First-principles data

Compound	Space group	System	Method	Result
Ti5CN4	I4/mmm, no. 139	neutral V_{Ti} defect (next to 4 C and 2 N), 50-atom cell	r²SCAN+rVV10	DOS within ~0.4 eV of EF 0.340 states/eV per atom
MnY2Si2	C2/m, no. 12	neutral Si_{Mn} defect, 30-atom cell	HSE03	DOS within ~0.4 eV of EF 0.373 states/eV per atom; degree of spin polarisation around EF 2.24 %; net μ_spin per cell 4.191 Bohr magnetons; maximum site-projected spin moment 3.739 Bohr magnetons
six-layer hexagonal RuBaO3	-	As_{O} defect (site 1 of 2), 1 in 18	HSE	DOS within ~0.4 eV of EF 0.280 states/eV per atom
Al16Ir7Ti6	Fm-3m, no. 225	-	AM05	DOS within ~0.4 eV of EF 0.559 states/eV per atom
Hf2AlN MAX phase	P63/mmc	neutral N-on-Al antisite, 32-atom cell	r²SCAN	DOS within ~0.4 eV of EF 0.352 states/eV per atom
Ti2HfN3	P-1, no. 2	neutral Hf_{Ti} defect (site 2 of 2), 24-atom cell	BEEF-vdW	DOS within ~0.4 eV of EF 0.418 states/eV per atom
Ba3SbO6	R-3, no. 148	Bi_{Sb} defect, 1 in 4	r²SCAN-L	DOS within ~0.4 eV of EF 0.869 states/eV per atom
Al2Pd5Np	Fmmm, no. 69	neutral V_{Pd} defect (12-fold site), 32-atom cell	DFT-LDA	DOS within ~0.4 eV of EF 1.262 states/eV per atom; net μ_spin per cell 0.024 Bohr magnetons; maximum site-projected spin moment 3.285 Bohr magnetons
Sr3PtIn3Sn2	P31m	neutral In vacancy, 27-atom cell	r²SCAN	DOS within ~0.4 eV of EF 0.447 states/eV per atom
Rh3Ti2Mg	P4/mmm, no. 123	Pd_{Rh} defect (next to 4 Mg, 6 Rh and 4 Ti), 1 in 12	vdW-DF-cx	DOS within ~0.4 eV of EF 0.847 states/eV per atom
RhMoNb14	P4/mmm, no. 123	-	HSE	DOS within ~0.4 eV of EF 0.883 states/eV per atom
CoIrLaO6	P312, no. 149	neutral H_{i} defect, 27-atom cell	optB88-vdW	DOS within ~0.4 eV of EF 0.606 states/eV per atom; degree of spin polarisation around EF -10.79 %; net μ_spin per cell 6.314 Bohr magnetons; maximum site-projected spin moment 0.909 Bohr magnetons